Compound, System, Theory, Remark, "Energy relative to the stoichiometric interface (O2 reference at 0 K, uncorrected) [eV per O removed]"
a shorted capacitor of polar (Pca21) Hf0.5Zr0.5O2 (001) between Mo(110) electrodes, "8 cation planes thick, ordered alloy, bcc Mo strained to fit the film, abrupt single-domain model, polarization counted from cubic fluorite, with 1 O removed for each outermost cation at its top interface, polarized away from the top interface", PBEsol with a finer k-mesh on r2SCAN+rVV10 geometries, not checked against measurements; includes any change in the interface's reconstruction, 4.31